Relaxed structures from a DFT study of these cases:
- a 2-atom Sb cluster on Pt(111)
- a single Sb adatom on Pt(111)
- a 3-atom Sb cluster on Pt(111)
- a 4-atom Sb cluster on Pt(111)
- a 5-atom Sb cluster on Pt(111)
- a 6-atom Sb cluster on Pt(111)

They can include metastable forms and reference structures, such as a clean host or a free molecule. Learned potentials proposed many of the starting structures, and made any amorphous part.

A slab (Pt64Sb3), relaxed in PBEsol with the first 32 atoms held:
67
Lattice="11.0829 0 0 5.5415 9.5981 0 0 0 25.2529" pbc="T T F"
Pt 1.386 0.799 1.996
Pt 4.156 0.799 1.996
Pt 6.927 0.799 1.996
Pt 9.698 0.799 1.996
Pt 2.771 3.199 1.996
Pt 5.542 3.199 1.996
Pt 8.312 3.199 1.996
Pt 11.083 3.199 1.996
Pt 4.156 5.599 1.996
Pt 6.927 5.599 1.996
Pt 9.698 5.599 1.996
Pt 12.469 5.599 1.996
Pt 5.542 7.998 1.996
Pt 8.312 7.998 1.996
Pt 11.083 7.998 1.996
Pt 13.853 7.998 1.996
Pt 2.771 1.6 4.258
Pt 5.542 1.6 4.258
Pt 8.312 1.6 4.258
Pt 11.083 1.6 4.258
Pt 4.156 4 4.258
Pt 6.927 4 4.258
Pt 9.698 4 4.258
Pt 12.469 4 4.258
Pt 5.542 6.399 4.258
Pt 8.312 6.399 4.258
Pt 11.083 6.399 4.258
Pt 13.853 6.399 4.258
Pt 6.927 8.799 4.258
Pt 9.698 8.799 4.258
Pt 12.469 8.799 4.258
Pt 15.239 8.799 4.258
Pt 5.544 0.008 6.494
Pt 8.311 0.008 6.495
Pt 1.386 2.392 6.485
Pt 4.165 2.414 6.497
Pt 6.927 2.418 6.515
Pt 9.689 2.414 6.498
Pt 2.774 4.799 6.485
Pt 5.559 4.813 6.539
Pt 8.296 4.813 6.539
Pt 11.081 4.799 6.485
Pt 4.16 7.205 6.502
Pt 6.928 7.181 6.544
Pt 9.695 7.205 6.501
Pt 12.469 7.198 6.487
Pt 5.545 9.587 6.499
Pt 8.31 9.586 6.5
Pt 1.386 0.811 8.775
Pt 4.155 0.81 8.757
Pt 6.928 0.792 8.772
Pt 9.701 0.81 8.757
Pt 2.743 3.198 8.769
Pt 5.45 3.178 8.812
Pt 8.407 3.178 8.812
Pt 11.114 3.199 8.769
Pt 4.101 5.606 8.763
Pt 9.756 5.606 8.762
Pt 12.47 5.6 8.77
Pt 5.45 8.03 8.809
Pt 8.406 8.029 8.809
Pt 11.117 8.004 8.773
Pt 13.822 8.004 8.773
Pt 6.927 5.615 8.958
Sb 6.927 3.67 10.858
Sb 6.927 7.553 10.861
Sb 6.876 5.608 12.826

A slab (Pt64Sb4), relaxed in r2SCAN+rVV10 with the first 32 atoms held:
68
Lattice="11.1036 0 0 5.5518 9.616 0 0 0 25.3" pbc="T T F"
Pt 1.388 0.801 2
Pt 4.164 0.801 2
Pt 6.94 0.801 2
Pt 9.716 0.801 2
Pt 2.776 3.205 2
Pt 5.552 3.205 2
Pt 8.328 3.205 2
Pt 11.104 3.205 2
Pt 4.164 5.609 2
Pt 6.94 5.609 2
Pt 9.716 5.609 2
Pt 12.492 5.609 2
Pt 5.552 8.013 2
Pt 8.328 8.013 2
Pt 11.104 8.013 2
Pt 13.879 8.013 2
Pt 2.776 1.603 4.266
Pt 5.552 1.603 4.266
Pt 8.328 1.603 4.266
Pt 11.104 1.603 4.266
Pt 4.164 4.007 4.266
Pt 6.94 4.007 4.266
Pt 9.716 4.007 4.266
Pt 12.492 4.007 4.266
Pt 5.552 6.411 4.266
Pt 8.328 6.411 4.266
Pt 11.104 6.411 4.266
Pt 13.879 6.411 4.266
Pt 6.94 8.815 4.266
Pt 9.716 8.815 4.266
Pt 12.492 8.815 4.266
Pt 15.267 8.815 4.266
Pt 1.389 2.384 6.515
Pt 4.168 2.396 6.503
Pt 6.951 2.392 6.495
Pt 9.722 2.37 6.5
Pt 2.771 4.797 6.513
Pt 5.564 4.816 6.499
Pt 8.342 4.816 6.508
Pt 11.1 4.819 6.513
Pt 12.512 7.212 6.547
Pt 11.104 9.602 6.522
Pt 4.168 7.222 6.577
Pt 6.928 7.228 6.579
Pt 9.692 7.226 6.557
Pt 5.559 9.592 6.574
Pt 8.325 9.596 6.566
Pt 13.892 9.582 6.552
Pt 6.967 0.834 8.798
Pt 4.28 0.871 8.817
Pt 9.694 0.906 8.85
Pt 2.803 3.174 8.823
Pt 5.579 3.192 8.799
Pt 8.349 3.2 8.796
Pt 11.082 3.209 8.793
Pt 4.175 5.522 8.787
Pt 6.959 5.472 8.796
Pt 12.505 5.461 8.833
Pt 9.728 5.578 8.845
Pt 11.067 8.049 8.829
Pt 1.324 0.852 8.856
Pt 5.575 7.962 8.985
Pt 8.381 8.045 8.993
Pt 13.835 7.956 8.97
Sb 2.847 0.393 10.85
Sb 12.208 6.981 10.841
Sb 7.034 6.868 10.902
Sb 15.229 9.019 10.894

A slab (Pt64Sb4), relaxed in r2SCAN+rVV10 with the first 32 atoms held:
68
Lattice="11.1036 0 0 5.5518 9.616 0 0 0 25.3" pbc="T T F"
Pt 1.388 0.801 2
Pt 4.164 0.801 2
Pt 6.94 0.801 2
Pt 9.716 0.801 2
Pt 2.776 3.205 2
Pt 5.552 3.205 2
Pt 8.328 3.205 2
Pt 11.104 3.205 2
Pt 4.164 5.609 2
Pt 6.94 5.609 2
Pt 9.716 5.609 2
Pt 12.492 5.609 2
Pt 5.552 8.013 2
Pt 8.328 8.013 2
Pt 11.104 8.013 2
Pt 13.879 8.013 2
Pt 2.776 1.603 4.266
Pt 5.552 1.603 4.266
Pt 8.328 1.603 4.266
Pt 11.104 1.603 4.266
Pt 4.164 4.007 4.266
Pt 6.94 4.007 4.266
Pt 9.716 4.007 4.266
Pt 12.492 4.007 4.266
Pt 5.552 6.411 4.266
Pt 8.328 6.411 4.266
Pt 11.104 6.411 4.266
Pt 13.879 6.411 4.266
Pt 6.94 8.815 4.266
Pt 9.716 8.815 4.266
Pt 12.492 8.815 4.266
Pt 15.267 8.815 4.266
Pt 1.39 2.402 6.521
Pt 6.904 2.415 6.542
Pt 9.689 2.385 6.494
Pt 8.314 4.807 6.495
Pt 11.122 4.816 6.488
Pt 6.913 7.201 6.519
Pt 9.721 7.212 6.497
Pt 5.552 9.607 6.531
Pt 8.319 9.614 6.515
Pt 11.096 9.611 6.512
Pt 13.886 9.582 6.546
Pt 4.166 2.407 6.562
Pt 2.786 4.804 6.572
Pt 5.519 4.8 6.586
Pt 4.164 7.189 6.588
Pt 12.531 7.218 6.552
Pt 4.165 0.651 8.816
Pt 1.389 0.795 8.833
Pt 6.943 0.784 8.781
Pt 9.718 0.92 8.825
Pt 8.326 3.212 8.811
Pt 11.052 3.216 8.784
Pt 7.049 5.638 8.807
Pt 9.711 5.593 8.793
Pt 12.361 5.555 8.826
Pt 8.351 7.98 8.797
Pt 11.096 7.975 8.809
Pt 2.681 3.213 8.862
Pt 5.642 7.989 8.873
Pt 5.551 3.1 8.98
Pt 4.178 5.574 8.998
Pt 13.855 8.066 8.975
Sb 3.858 2.121 10.85
Sb 5.861 4.849 10.901
Sb 13.613 6.299 10.903
Sb 15.508 9.039 10.854

A slab (Pt64Sb4), relaxed in r2SCAN+rVV10 with the first 32 atoms held:
68
Lattice="11.1036 0 0 5.5518 9.616 0 0 0 25.3" pbc="T T F"
Pt 1.388 0.801 2
Pt 4.164 0.801 2
Pt 6.94 0.801 2
Pt 9.716 0.801 2
Pt 2.776 3.205 2
Pt 5.552 3.205 2
Pt 8.328 3.205 2
Pt 11.104 3.205 2
Pt 4.164 5.609 2
Pt 6.94 5.609 2
Pt 9.716 5.609 2
Pt 12.492 5.609 2
Pt 5.552 8.013 2
Pt 8.328 8.013 2
Pt 11.104 8.013 2
Pt 13.879 8.013 2
Pt 2.776 1.603 4.266
Pt 5.552 1.603 4.266
Pt 8.328 1.603 4.266
Pt 11.104 1.603 4.266
Pt 4.164 4.007 4.266
Pt 6.94 4.007 4.266
Pt 9.716 4.007 4.266
Pt 12.492 4.007 4.266
Pt 5.552 6.411 4.266
Pt 8.328 6.411 4.266
Pt 11.104 6.411 4.266
Pt 13.879 6.411 4.266
Pt 6.94 8.815 4.266
Pt 9.716 8.815 4.266
Pt 12.492 8.815 4.266
Pt 15.267 8.815 4.266
Pt 0.017 0.011 6.497
Pt 8.341 0.016 6.512
Pt 4.177 2.396 6.506
Pt 6.962 2.414 6.524
Pt 9.734 2.425 6.523
Pt 12.5 2.428 6.508
Pt 2.784 4.823 6.495
Pt 5.569 4.807 6.494
Pt 8.36 4.832 6.544
Pt 4.173 7.216 6.491
Pt 6.964 7.225 6.502
Pt 8.36 9.606 6.532
Pt 11.104 4.835 6.554
Pt 9.749 7.205 6.587
Pt 12.488 7.241 6.551
Pt 11.117 9.608 6.556
Pt 1.407 0.821 8.783
Pt 7.064 0.836 8.814
Pt 9.787 0.796 8.799
Pt 4.117 0.865 8.849
Pt 5.556 3.248 8.811
Pt 8.282 3.215 8.823
Pt 11.247 3.193 8.829
Pt 2.838 3.254 8.795
Pt 4.204 5.632 8.803
Pt 6.918 5.633 8.783
Pt 12.595 5.635 8.803
Pt 5.563 8.026 8.795
Pt 13.968 8.018 8.801
Pt 8.271 8.054 8.839
Pt 9.771 5.593 8.977
Pt 11.209 8.027 8.987
Sb 5.618 0.396 10.856
Sb 9.76 3.621 10.879
Sb 9.517 7.3 10.964
Sb 9.579 5.424 12.98

A slab (Pt64Sb4), relaxed in RPBE with the first 32 atoms held:
68
Lattice="11.2939 0 0 5.6469 9.7808 0 0 0 25.7336" pbc="T T F"
Pt 1.412 0.815 2.034
Pt 4.235 0.815 2.034
Pt 7.059 0.815 2.034
Pt 9.883 0.815 2.034
Pt 2.824 3.26 2.034
Pt 5.647 3.26 2.034
Pt 8.471 3.26 2.034
Pt 11.294 3.26 2.034
Pt 4.235 5.705 2.034
Pt 7.059 5.705 2.034
Pt 9.883 5.705 2.034
Pt 12.706 5.705 2.034
Pt 5.647 8.15 2.034
Pt 8.471 8.15 2.034
Pt 11.294 8.15 2.034
Pt 14.117 8.15 2.034
Pt 2.824 1.631 4.339
Pt 5.647 1.631 4.339
Pt 8.471 1.631 4.339
Pt 11.294 1.631 4.339
Pt 4.235 4.076 4.339
Pt 7.059 4.076 4.339
Pt 9.883 4.076 4.339
Pt 12.706 4.076 4.339
Pt 5.647 6.521 4.339
Pt 8.471 6.521 4.339
Pt 11.294 6.521 4.339
Pt 14.117 6.521 4.339
Pt 7.059 8.966 4.339
Pt 9.883 8.966 4.339
Pt 12.706 8.966 4.339
Pt 15.529 8.966 4.339
Pt 1.413 2.425 6.621
Pt 4.239 2.436 6.609
Pt 7.07 2.435 6.598
Pt 9.889 2.411 6.606
Pt 2.818 4.882 6.62
Pt 5.662 4.902 6.607
Pt 8.485 4.903 6.616
Pt 11.291 4.903 6.62
Pt 11.295 9.765 6.632
Pt 12.726 7.337 6.656
Pt 15.533 7.346 6.685
Pt 7.048 7.354 6.689
Pt 9.86 7.352 6.667
Pt 14.132 9.746 6.66
Pt 5.655 9.756 6.684
Pt 8.468 9.762 6.674
Pt 7.09 0.856 8.937
Pt 5.678 3.249 8.938
Pt 8.495 3.26 8.934
Pt 11.272 3.266 8.931
Pt 4.249 5.614 8.926
Pt 1.343 0.872 9.004
Pt 4.361 0.89 8.967
Pt 9.86 0.929 9
Pt 2.855 3.228 8.964
Pt 12.722 5.549 8.981
Pt 7.08 5.567 8.952
Pt 9.898 5.674 8.987
Pt 11.26 8.19 8.982
Pt 5.668 8.101 9.14
Pt 14.074 8.094 9.126
Pt 8.531 8.185 9.148
Sb 2.891 0.401 11.018
Sb 12.429 7.098 11.011
Sb 7.151 7.003 11.079
Sb 15.489 9.177 11.07

A slab (Pt64Sb4), relaxed in PBEsol with the first 32 atoms held:
68
Lattice="11.0829 0 0 5.5415 9.5981 0 0 0 25.2529" pbc="T T F"
Pt 1.386 0.799 1.996
Pt 4.156 0.799 1.996
Pt 6.927 0.799 1.996
Pt 9.698 0.799 1.996
Pt 2.771 3.199 1.996
Pt 5.542 3.199 1.996
Pt 8.312 3.199 1.996
Pt 11.083 3.199 1.996
Pt 4.156 5.599 1.996
Pt 6.927 5.599 1.996
Pt 9.698 5.599 1.996
Pt 12.469 5.599 1.996
Pt 5.542 7.998 1.996
Pt 8.312 7.998 1.996
Pt 11.083 7.998 1.996
Pt 13.853 7.998 1.996
Pt 2.771 1.6 4.258
Pt 5.542 1.6 4.258
Pt 8.312 1.6 4.258
Pt 11.083 1.6 4.258
Pt 4.156 4 4.258
Pt 6.927 4 4.258
Pt 9.698 4 4.258
Pt 12.469 4 4.258
Pt 5.542 6.399 4.258
Pt 8.312 6.399 4.258
Pt 11.083 6.399 4.258
Pt 13.853 6.399 4.258
Pt 6.927 8.799 4.258
Pt 9.698 8.799 4.258
Pt 12.469 8.799 4.258
Pt 15.239 8.799 4.258
Pt 1.387 2.39 6.501
Pt 4.162 2.395 6.492
Pt 6.937 2.394 6.484
Pt 9.703 2.376 6.488
Pt 2.768 4.791 6.5
Pt 5.555 4.806 6.49
Pt 8.325 4.809 6.496
Pt 11.082 4.809 6.5
Pt 4.158 7.204 6.545
Pt 6.922 7.212 6.547
Pt 9.683 7.213 6.536
Pt 12.482 7.199 6.525
Pt 5.546 9.582 6.546
Pt 8.313 9.588 6.542
Pt 11.086 9.591 6.51
Pt 13.864 9.574 6.532
Pt 6.952 0.843 8.778
Pt 1.326 0.854 8.819
Pt 4.266 0.869 8.799
Pt 9.678 0.911 8.824
Pt 2.799 3.175 8.797
Pt 5.567 3.193 8.778
Pt 8.332 3.203 8.773
Pt 11.066 3.21 8.771
Pt 4.171 5.523 8.767
Pt 6.947 5.477 8.782
Pt 12.483 5.465 8.807
Pt 9.714 5.571 8.815
Pt 11.055 8.039 8.809
Pt 5.562 7.964 8.903
Pt 8.371 8.017 8.924
Pt 13.821 7.959 8.902
Sb 2.821 0.344 10.826
Sb 12.245 7.001 10.818
Sb 6.986 6.921 10.875
Sb 15.215 8.977 10.86

A slab (Pt64Sb4), relaxed in RPBE with the first 32 atoms held:
68
Lattice="11.2939 0 0 5.6469 9.7808 0 0 0 25.7336" pbc="T T F"
Pt 1.412 0.815 2.034
Pt 4.235 0.815 2.034
Pt 7.059 0.815 2.034
Pt 9.883 0.815 2.034
Pt 2.824 3.26 2.034
Pt 5.647 3.26 2.034
Pt 8.471 3.26 2.034
Pt 11.294 3.26 2.034
Pt 4.235 5.705 2.034
Pt 7.059 5.705 2.034
Pt 9.883 5.705 2.034
Pt 12.706 5.705 2.034
Pt 5.647 8.15 2.034
Pt 8.471 8.15 2.034
Pt 11.294 8.15 2.034
Pt 14.117 8.15 2.034
Pt 2.824 1.631 4.339
Pt 5.647 1.631 4.339
Pt 8.471 1.631 4.339
Pt 11.294 1.631 4.339
Pt 4.235 4.076 4.339
Pt 7.059 4.076 4.339
Pt 9.883 4.076 4.339
Pt 12.706 4.076 4.339
Pt 5.647 6.521 4.339
Pt 8.471 6.521 4.339
Pt 11.294 6.521 4.339
Pt 14.117 6.521 4.339
Pt 7.059 8.966 4.339
Pt 9.883 8.966 4.339
Pt 12.706 8.966 4.339
Pt 15.529 8.966 4.339
Pt 0.003 0.003 6.601
Pt 8.461 0.005 6.621
Pt 4.234 2.427 6.616
Pt 7.066 2.445 6.635
Pt 9.88 2.46 6.632
Pt 12.695 2.458 6.618
Pt 5.652 4.88 6.601
Pt 14.106 4.897 6.6
Pt 7.075 7.34 6.611
Pt 15.523 7.335 6.598
Pt 8.49 9.761 6.643
Pt 8.491 4.904 6.657
Pt 11.272 4.906 6.665
Pt 9.897 7.321 6.702
Pt 12.677 7.352 6.657
Pt 11.285 9.762 6.665
Pt 1.386 0.808 8.925
Pt 9.915 0.78 8.935
Pt 2.841 3.287 8.935
Pt 4.233 5.703 8.938
Pt 6.991 5.707 8.923
Pt 12.772 5.707 8.944
Pt 5.619 8.137 8.932
Pt 14.165 8.127 8.942
Pt 7.154 0.836 8.963
Pt 4.141 0.871 9.007
Pt 11.395 3.224 8.987
Pt 5.613 3.282 8.953
Pt 8.391 3.254 8.982
Pt 8.375 8.171 8.997
Pt 9.902 5.672 9.144
Pt 11.365 8.146 9.154
Sb 5.68 0.376 11.023
Sb 9.891 3.696 11.076
Sb 9.639 7.39 11.166
Sb 9.727 5.505 13.243

A slab (Pt64Sb4), relaxed in PBEsol with the first 32 atoms held:
68
Lattice="11.0829 0 0 5.5415 9.5981 0 0 0 25.2529" pbc="T T F"
Pt 1.386 0.799 1.996
Pt 4.156 0.799 1.996
Pt 6.927 0.799 1.996
Pt 9.698 0.799 1.996
Pt 2.771 3.199 1.996
Pt 5.542 3.199 1.996
Pt 8.312 3.199 1.996
Pt 11.083 3.199 1.996
Pt 4.156 5.599 1.996
Pt 6.927 5.599 1.996
Pt 9.698 5.599 1.996
Pt 12.469 5.599 1.996
Pt 5.542 7.998 1.996
Pt 8.312 7.998 1.996
Pt 11.083 7.998 1.996
Pt 13.853 7.998 1.996
Pt 2.771 1.6 4.258
Pt 5.542 1.6 4.258
Pt 8.312 1.6 4.258
Pt 11.083 1.6 4.258
Pt 4.156 4 4.258
Pt 6.927 4 4.258
Pt 9.698 4 4.258
Pt 12.469 4 4.258
Pt 5.542 6.399 4.258
Pt 8.312 6.399 4.258
Pt 11.083 6.399 4.258
Pt 13.853 6.399 4.258
Pt 6.927 8.799 4.258
Pt 9.698 8.799 4.258
Pt 12.469 8.799 4.258
Pt 15.239 8.799 4.258
Pt 8.305 0.002 6.499
Pt 11.078 0.001 6.487
Pt 4.15 2.388 6.495
Pt 6.924 2.397 6.509
Pt 9.691 2.409 6.51
Pt 12.458 2.407 6.495
Pt 5.54 4.789 6.487
Pt 8.321 4.81 6.529
Pt 11.061 4.809 6.533
Pt 13.843 4.803 6.482
Pt 6.929 7.2 6.492
Pt 12.445 7.21 6.526
Pt 15.232 7.195 6.481
Pt 8.319 9.582 6.515
Pt 11.071 9.581 6.535
Pt 9.703 7.185 6.566
Pt 1.351 0.792 8.762
Pt 4.059 0.842 8.82
Pt 6.998 0.811 8.783
Pt 9.714 0.77 8.778
Pt 2.776 3.22 8.768
Pt 5.498 3.212 8.791
Pt 8.223 3.184 8.802
Pt 11.165 3.16 8.802
Pt 4.145 5.594 8.773
Pt 6.86 5.598 8.764
Pt 12.513 5.593 8.772
Pt 5.503 7.986 8.771
Pt 8.211 8.019 8.816
Pt 13.886 7.976 8.773
Pt 9.697 5.563 8.937
Pt 11.136 7.986 8.934
Sb 5.553 0.354 10.831
Sb 9.696 3.619 10.865
Sb 9.471 7.263 10.946
Sb 9.548 5.406 12.978

A slab (Pt64Sb5, net moment 6.2 μB), relaxed in r2SCAN+rVV10 with the first 32 atoms held:
69
Lattice="11.1036 0 0 5.5518 9.616 0 0 0 25.3" pbc="T T F"
Pt 1.388 0.801 2
Pt 4.164 0.801 2
Pt 6.94 0.801 2
Pt 9.716 0.801 2
Pt 2.776 3.205 2
Pt 5.552 3.205 2
Pt 8.328 3.205 2
Pt 11.104 3.205 2
Pt 4.164 5.609 2
Pt 6.94 5.609 2
Pt 9.716 5.609 2
Pt 12.492 5.609 2
Pt 5.552 8.013 2
Pt 8.328 8.013 2
Pt 11.104 8.013 2
Pt 13.879 8.013 2
Pt 2.776 1.603 4.266
Pt 5.552 1.603 4.266
Pt 8.328 1.603 4.266
Pt 11.104 1.603 4.266
Pt 4.164 4.007 4.266
Pt 6.94 4.007 4.266
Pt 9.716 4.007 4.266
Pt 12.492 4.007 4.266
Pt 5.552 6.411 4.266
Pt 8.328 6.411 4.266
Pt 11.104 6.411 4.266
Pt 13.879 6.411 4.266
Pt 6.94 8.815 4.266
Pt 9.716 8.815 4.266
Pt 12.492 8.815 4.266
Pt 15.267 8.815 4.266
Pt 8.33 0.018 6.512
Pt 4.173 2.416 6.528
Pt 12.478 2.405 6.542
Pt 13.867 4.809 6.51
Pt 4.161 7.194 6.508
Pt 9.696 7.175 6.534
Pt 12.482 7.188 6.502
Pt 8.3 9.595 6.499
Pt 11.102 9.599 6.495
Pt 16.639 9.612 6.528
Pt 6.926 2.409 6.553
Pt 9.714 2.406 6.569
Pt 5.575 4.795 6.57
Pt 8.317 4.805 6.594
Pt 11.064 4.779 6.572
Pt 6.932 7.181 6.551
Pt 6.893 0.665 8.818
Pt 1.461 0.751 8.846
Pt 4.148 0.762 8.784
Pt 2.771 3.181 8.802
Pt 12.535 5.646 8.815
Pt 4.065 5.654 8.805
Pt 5.515 8.014 8.797
Pt 11.085 7.995 8.79
Pt 13.847 8.003 8.794
Pt 8.324 8.085 8.826
Pt 9.617 0.706 8.87
Pt 8.333 3.206 8.869
Pt 5.493 3.105 8.95
Pt 11.101 3.13 8.969
Pt 6.856 5.589 8.985
Pt 9.725 5.601 8.971
Sb 11.114 1.275 10.861
Sb 7.103 2.158 10.868
Sb 5.209 4.84 10.917
Sb 11.338 4.862 10.911
Sb 8.289 6.634 10.909

A slab (Pt64Sb5), relaxed in r2SCAN+rVV10 with the first 32 atoms held:
69
Lattice="11.1036 0 0 5.5518 9.616 0 0 0 25.3" pbc="T T F"
Pt 1.388 0.801 2
Pt 4.164 0.801 2
Pt 6.94 0.801 2
Pt 9.716 0.801 2
Pt 2.776 3.205 2
Pt 5.552 3.205 2
Pt 8.328 3.205 2
Pt 11.104 3.205 2
Pt 4.164 5.609 2
Pt 6.94 5.609 2
Pt 9.716 5.609 2
Pt 12.492 5.609 2
Pt 5.552 8.013 2
Pt 8.328 8.013 2
Pt 11.104 8.013 2
Pt 13.879 8.013 2
Pt 2.776 1.603 4.266
Pt 5.552 1.603 4.266
Pt 8.328 1.603 4.266
Pt 11.104 1.603 4.266
Pt 4.164 4.007 4.266
Pt 6.94 4.007 4.266
Pt 9.716 4.007 4.266
Pt 12.492 4.007 4.266
Pt 5.552 6.411 4.266
Pt 8.328 6.411 4.266
Pt 11.104 6.411 4.266
Pt 13.879 6.411 4.266
Pt 6.94 8.815 4.266
Pt 9.716 8.815 4.266
Pt 12.492 8.815 4.266
Pt 15.267 8.815 4.266
Pt 2.78 0.007 6.492
Pt 5.586 0.033 6.528
Pt 11.078 0.034 6.53
Pt 4.176 2.412 6.489
Pt 12.489 2.411 6.489
Pt 5.553 4.815 6.499
Pt 8.332 4.765 6.534
Pt 11.111 4.814 6.5
Pt 13.885 4.832 6.496
Pt 6.931 7.213 6.478
Pt 9.731 7.213 6.478
Pt 12.524 7.266 6.546
Pt 15.244 7.268 6.548
Pt 6.967 2.389 6.597
Pt 9.697 2.388 6.6
Pt 8.332 0.035 6.677
Pt 1.443 0.827 8.786
Pt 4.126 0.827 8.785
Pt 2.784 3.231 8.782
Pt 5.458 3.274 8.775
Pt 11.215 3.274 8.777
Pt 4.174 5.627 8.784
Pt 12.498 5.627 8.784
Pt 6.957 5.652 8.784
Pt 9.716 5.652 8.785
Pt 5.674 8.007 8.767
Pt 8.336 8.027 8.786
Pt 11 8.005 8.765
Pt 8.337 3.31 9.018
Pt 13.887 7.948 9.02
Pt 6.885 0.836 9.066
Pt 9.789 0.835 9.073
Sb 6.669 2.689 10.978
Sb 10.005 2.692 10.98
Sb 12.214 8.582 10.966
Sb 15.558 8.571 10.97
Sb 8.347 0.816 12.652

A slab (Pt64Sb5), relaxed in r2SCAN+rVV10 with the first 32 atoms held:
69
Lattice="11.1036 0 0 5.5518 9.616 0 0 0 25.3" pbc="T T F"
Pt 1.388 0.801 2
Pt 4.164 0.801 2
Pt 6.94 0.801 2
Pt 9.716 0.801 2
Pt 2.776 3.205 2
Pt 5.552 3.205 2
Pt 8.328 3.205 2
Pt 11.104 3.205 2
Pt 4.164 5.609 2
Pt 6.94 5.609 2
Pt 9.716 5.609 2
Pt 12.492 5.609 2
Pt 5.552 8.013 2
Pt 8.328 8.013 2
Pt 11.104 8.013 2
Pt 13.879 8.013 2
Pt 2.776 1.603 4.266
Pt 5.552 1.603 4.266
Pt 8.328 1.603 4.266
Pt 11.104 1.603 4.266
Pt 4.164 4.007 4.266
Pt 6.94 4.007 4.266
Pt 9.716 4.007 4.266
Pt 12.492 4.007 4.266
Pt 5.552 6.411 4.266
Pt 8.328 6.411 4.266
Pt 11.104 6.411 4.266
Pt 13.879 6.411 4.266
Pt 6.94 8.815 4.266
Pt 9.716 8.815 4.266
Pt 12.492 8.815 4.266
Pt 15.267 8.815 4.266
Pt 4.163 2.397 6.484
Pt 6.951 2.411 6.508
Pt 12.48 2.411 6.508
Pt 5.569 4.812 6.5
Pt 13.861 4.813 6.5
Pt 6.937 7.211 6.543
Pt 12.493 7.211 6.543
Pt 15.267 7.214 6.534
Pt 8.324 9.594 6.506
Pt 11.106 9.593 6.506
Pt 9.716 2.373 6.56
Pt 8.356 4.805 6.575
Pt 11.075 4.806 6.575
Pt 9.715 7.196 6.557
Pt 13.897 9.615 6.555
Pt 16.637 9.614 6.556
Pt 1.44 0.818 8.781
Pt 4.163 0.839 8.804
Pt 6.886 0.817 8.78
Pt 2.81 3.17 8.805
Pt 5.516 3.169 8.805
Pt 4.163 5.534 8.786
Pt 6.843 5.522 8.835
Pt 12.587 5.523 8.836
Pt 8.259 3.18 8.855
Pt 11.171 3.182 8.854
Pt 5.616 7.972 8.855
Pt 13.816 7.973 8.852
Pt 8.347 8.11 8.862
Pt 11.085 8.108 8.865
Pt 9.715 0.763 8.997
Pt 9.713 5.597 8.996
Sb 8.005 6.548 10.845
Sb 11.415 6.54 10.847
Sb 9.717 2.595 10.917
Sb 15.267 8.459 10.931
Sb 9.76 0.721 12.952

A slab (Pt64Sb5), relaxed in RPBE with the first 32 atoms held:
69
Lattice="11.2939 0 0 5.6469 9.7808 0 0 0 25.7336" pbc="T T F"
Pt 1.412 0.815 2.034
Pt 4.235 0.815 2.034
Pt 7.059 0.815 2.034
Pt 9.883 0.815 2.034
Pt 2.824 3.26 2.034
Pt 5.647 3.26 2.034
Pt 8.471 3.26 2.034
Pt 11.294 3.26 2.034
Pt 4.235 5.705 2.034
Pt 7.059 5.705 2.034
Pt 9.883 5.705 2.034
Pt 12.706 5.705 2.034
Pt 5.647 8.15 2.034
Pt 8.471 8.15 2.034
Pt 11.294 8.15 2.034
Pt 14.117 8.15 2.034
Pt 2.824 1.631 4.339
Pt 5.647 1.631 4.339
Pt 8.471 1.631 4.339
Pt 11.294 1.631 4.339
Pt 4.235 4.076 4.339
Pt 7.059 4.076 4.339
Pt 9.883 4.076 4.339
Pt 12.706 4.076 4.339
Pt 5.647 6.521 4.339
Pt 8.471 6.521 4.339
Pt 11.294 6.521 4.339
Pt 14.117 6.521 4.339
Pt 7.059 8.966 4.339
Pt 9.883 8.966 4.339
Pt 12.706 8.966 4.339
Pt 15.529 8.966 4.339
Pt 8.481 0.021 6.622
Pt 11.283 0.001 6.634
Pt 12.697 2.447 6.649
Pt 4.254 2.462 6.637
Pt 14.112 4.893 6.621
Pt 4.24 7.321 6.617
Pt 9.865 7.303 6.64
Pt 12.699 7.313 6.608
Pt 8.449 9.764 6.609
Pt 11.301 9.77 6.603
Pt 7.055 2.454 6.66
Pt 9.887 2.452 6.681
Pt 5.677 4.881 6.68
Pt 8.466 4.89 6.706
Pt 11.26 4.864 6.678
Pt 7.056 7.309 6.658
Pt 4.224 0.778 8.919
Pt 2.829 3.241 8.941
Pt 11.283 8.138 8.929
Pt 14.09 8.143 8.931
Pt 5.613 8.159 8.944
Pt 7.021 0.675 8.97
Pt 9.79 0.723 9.027
Pt 1.492 0.768 8.994
Pt 8.481 3.262 9.018
Pt 12.759 5.749 8.964
Pt 4.144 5.759 8.959
Pt 8.474 8.229 8.976
Pt 5.592 3.158 9.104
Pt 11.3 3.189 9.122
Pt 6.982 5.693 9.139
Pt 9.897 5.701 9.12
Sb 11.317 1.316 11.037
Sb 7.229 2.201 11.042
Sb 5.322 4.923 11.093
Sb 11.533 4.953 11.083
Sb 8.446 6.748 11.084
